{"compound": "isolated neutral Ar–Mo diatomic system", "system": "lowest electronic state found, relative to the separate atoms", "method": "scalar-relativistic MP2", "remark": "not checked against measurements", "E_int at R = 0.8 Å [eV]": 310.4, "E_int at R = 0.9 Å [eV]": 193.4, "E_int at R = 1 Å [eV]": 123.6, "E_int at R = 1.1 Å [eV]": 82.29, "E_int at R = 1.2 Å [eV]": 55.26, "E_int at R = 1.3 Å [eV]": 37.61}
{"compound": "isolated neutral Si–Xe diatomic system", "system": "lowest electronic state found, relative to the separate atoms", "method": "scalar-relativistic r2SCAN", "remark": "not checked against measurements", "E_int at R = 2 Å [eV]": 3.543, "E_int at R = 2.2 Å [eV]": 1.438, "E_int at R = 2.4 Å [eV]": 0.468, "E_int at R = 2.6 Å [eV]": 0.045, "E_int at R = 2.8 Å [eV]": -0.119}
{"compound": "an isolated pair of neutral Mo and Hg atoms", "system": "lowest electronic state found, relative to the separate atoms", "method": "scalar-relativistic LDA", "remark": "not checked against measurements", "E_int at R = 0.4 Å [eV]": 7666.5, "E_int at R = 0.45 Å [eV]": 5344.5, "E_int at R = 0.5 Å [eV]": 3809.4, "E_int at R = 0.6 Å [eV]": 2087.6, "E_int at R = 0.7 Å [eV]": 1215.0, "E_int at R = 0.8 Å [eV]": 720.0}
{"compound": "an isolated pair of neutral As and Ta atoms", "system": "lowest electronic state found, relative to the separate atoms", "method": "scalar-relativistic LDA", "remark": "not checked against measurements; lacks spin-orbit coupling, which matters here", "E_int at R = 1.6 Å [eV]": 8.022, "E_int at R = 1.8 Å [eV]": -1.041, "E_int at R = 2 Å [eV]": -4.506, "E_int at R = 2.2 Å [eV]": -5.319}
{"compound": "isolated neutral Rb–Ru diatomic system", "system": "lowest electronic state found, relative to the separate atoms", "method": "scalar-relativistic ωB97M-V", "remark": "not checked against measurements", "E_int at R = 1.3 Å [eV]": 48.90, "E_int at R = 1.4 Å [eV]": 31.40, "E_int at R = 1.5 Å [eV]": 19.65, "E_int at R = 1.6 Å [eV]": 12.01, "E_int at R = 1.8 Å [eV]": 4.003, "E_int at R = 2 Å [eV]": 1.022}
{"compound": "isolated neutral B–Mg diatomic system", "system": "lowest electronic state found, relative to the separate atoms", "method": "scalar-relativistic PBE0", "remark": "not checked against measurements", "E_int at R = 2.2 Å [eV]": -0.623}
{"compound": "an isolated pair of neutral Pd and Os atoms", "system": "lowest electronic state found, relative to the separate atoms", "method": "scalar-relativistic LDA", "remark": "not checked against measurements; lacks spin-orbit coupling, which matters here", "E_int at R = 1.1 Å [eV]": 147.4, "E_int at R = 1.2 Å [eV]": 89.33, "E_int at R = 1.3 Å [eV]": 53.61, "E_int at R = 1.4 Å [eV]": 31.72, "E_int at R = 1.5 Å [eV]": 18.19, "E_int at R = 1.6 Å [eV]": 9.697}
{"compound": "an isolated pair of neutral Rh and W atoms", "system": "lowest electronic state found, relative to the separate atoms", "method": "scalar-relativistic MP2", "remark": "not checked against measurements; lacks spin-orbit coupling, which matters here; less sure, as one determinant describes the pair poorly", "E_int at R = 2 Å [eV]": -3.932}
{"compound": "isolated neutral Ne–K diatomic system", "system": "lowest electronic state found, relative to the separate atoms", "method": "scalar-relativistic PBE0", "remark": "not checked against measurements", "E_int at R = 1.5 Å [eV]": 8.235, "E_int at R = 1.6 Å [eV]": 5.534, "E_int at R = 1.8 Å [eV]": 2.461, "E_int at R = 2 Å [eV]": 1.093, "E_int at R = 2.2 Å [eV]": 0.499, "E_int at R = 2.4 Å [eV]": 0.243}
{"compound": "an isolated pair of neutral N and Tl atoms", "system": "lowest electronic state found, relative to the separate atoms", "method": "scalar-relativistic MP2", "remark": "not checked against measurements", "E_int at R = 0.5 Å [eV]": 903.7, "E_int at R = 0.6 Å [eV]": 502.9, "E_int at R = 0.7 Å [eV]": 289.2}
{"compound": "an isolated pair of neutral S and Zr atoms", "system": "lowest electronic state found, relative to the separate atoms", "method": "scalar-relativistic MP2", "remark": "not checked against measurements", "E_int at R = 1.3 Å [eV]": 30.25, "E_int at R = 1.4 Å [eV]": 17.91, "E_int at R = 1.5 Å [eV]": 9.083, "E_int at R = 1.6 Å [eV]": 3.184, "E_int at R = 1.8 Å [eV]": -3.276, "E_int at R = 2 Å [eV]": -5.650}
{"compound": "isolated neutral As–Tl diatomic system", "system": "lowest electronic state found, relative to the separate atoms", "method": "scalar-relativistic LDA", "remark": "not checked against measurements", "E_int at R = 0.35 Å [eV]": 9176.8, "E_int at R = 0.4 Å [eV]": 6328.2, "E_int at R = 0.45 Å [eV]": 4471.1, "E_int at R = 0.5 Å [eV]": 3187.1, "E_int at R = 0.6 Å [eV]": 1688.7, "E_int at R = 0.7 Å [eV]": 967.1}